Simulation summary

Cu3Au2Zn6 (space group Imm2) / r2SCAN meta-GGA / wavelength at the reflectance minimum 440 nm / reflectance at the local minimum of the reflection spectrum 54 %
Fe3Co (space group No. 166) / r2SCAN meta-GGA / G-modulus 103 GPa / E-modulus 262 GPa / Poisson's ratio 0.28 / density 8.19 g cm⁻³ / bulk modulus 195 GPa / universal elastic anisotropy index 0.43
CsPaB2O6 (space group Pmn21) / r2SCAN meta-GGA / average volume of cesium atoms by Bader partitioning 39.0 Å³ / average volume of protactinium atoms by Bader partitioning 16.0 Å³ / average volume of boron atoms by Bader partitioning 1.8 Å³ / average volume of oxygen atoms by Bader partitioning 18.7 Å³
CuP4Se3Cl (space group P21/c) / r2SCAN+rVV10 / electron m* at 19° relative to the c axis 2.5 m_0 / effective mass of electrons along the crystallographic b axis 4.2 m_0 / effective electron mass at 19° to the a* axis 7.2 m_0
HgZnTe2 (space group I-42d) / r2SCAN+rVV10 / pressure coefficient of the band gap dE_g/dP 75.1 meV/GPa / theoretical change in band gap per unit volumetric strain -3.58 eV / theoretical logarithmic volume derivative of the minimum direct bandgap -3.58 eV / bulk modulus 47.7 GPa
CaYCuTe2Se (space group No. 63) / r2SCAN+rVV10 / formation energy relative to the convex hull 36 meV per atom / cohesive energy of the solid 4.53 eV/atom / density 5.63 g cm⁻³ / formation enthalpy with spin-orbit coupling -1.459 eV/atom
Ni2IrZn8 (space group No. 12) / r2SCAN meta-GGA / imaginary part of the interband dielectric function at 3 eV 16 / imaginary part of the interband dielectric function at 5 eV 9.2
FePt2Zn (space group No. 47) / r2SCAN meta-GGA / incompressibility 208 GPa
Sr2MgWN4 (space group No. 59) / r2SCAN meta-GGA (remark: elastically unstable) / stiffness coefficient c44 -31.9 GPa / stiffness coefficient c55 30.7 GPa / stiffness coefficient c66 58.7 GPa
Na2TlGaSe4 (space group No. 121) / r2SCAN+rVV10 / energy separation between the two highest valence bands 0.28 eV
C11H9ClN2O4 (space group No. 2) / r2SCAN+rVV10 / formation energy relative to the convex hull 510 meV per atom / cohesive energy of the solid 4.83 eV/atom / density 1.66 g cm⁻³
Zr8Pd3In (space group No. 123) / r2SCAN meta-GGA / worst-axis ρ_0λ 25.9 ×10⁻¹⁶ Ω m²
AcMnGeO5 (space group No. 15) / HSE06 hybrid DFT / theoretical band gap E_g 3.61 eV
KSrCuH4 (space group No. 11) / r2SCAN meta-GGA / stiffness coefficient c46 -2.6 GPa
CuC8H16S4Br (space group I4) / r2SCAN+rVV10 / number of 4p electrons per bromine atom in filled states 5.7 / occupied Br 4p band center relative to the valence band maximum -2.57 eV
CaSnTeO6 (space group No. 163) / r2SCAN + spin-orbit coupling / magnitude of the valence-band spin splitting 0.00 meV / linear spin-splitting coefficient for holes 0.00 eV Å / conduction-electron spin splitting 0.00 meV / spin-splitting parameter α of the conduction band 0.00 eV Å